Calculated properties

Ga5Al2SbAs6 (R3m) / GGA-PBEsol / formation energy -0.30 eV/atom
PdAuNiSn intermetallic (P3m1) / SCAN+rVV10 / formation energy -0.08 eV/atom
A15 Ta3Au (Pm-3n) / RPA@r2SCAN / formation energy -0.01 eV/atom
Co2AlSi (P4/mmm) / r2SCAN+rVV10 / volume 10.8 Å³/atom
lanthanum lutetium cobalt silicide LaLuCo2Si2 (Imma), -1.2% strain applied along the [100] axis / r²SCAN / energy relative to the unstrained cell 1.680 meV/atom
CoPt5 (P-62m) / r²SCAN (remark: doubtful: the result may have an error that comes from the set-up or the analysis) / lowest optical phonon at the zone centre (negative if imaginary) -139.6 cm⁻¹
In3AsSb2 (Imm2) / r²SCAN / theoretical band gap 0.00 eV
CaCu3 intermetallic (R-3m) / GGA-PBEsol / resistivity at 300 K 8.3 μΩ cm